According to r2SCAN, HoPdBi (space group F-43m) has an occupation n_6p per Bi atom of 3.7 and a Bi 6p-band center vs. EF (occupied states) of -3.31 eV.

At the r2SCAN+rVV10 shifted to the HSE06 gap level, DySBr (space group Pmmn) shows a refractive index n (λ → ∞) of 2.12, an electronic part of the relative permittivity (εel) of 4.50, a 589 nm refractive index of 2.21, a Δn (long-wavelength limit) of 0.116, a double refraction for 589 nm light of 0.153 and a Vd of 18.

According to r2SCAN+U, LaCuNb2O7Cl (space group Pbam, no. 55) has an E above hull of 31 meV/atom and a ρ of 5.01 g cm⁻³.

According to r2SCAN, TiRhSn (space group Cm, no. 8) has a computed Eg^dir of 0.75 eV and a computed band gap with SOC of 0.41 eV.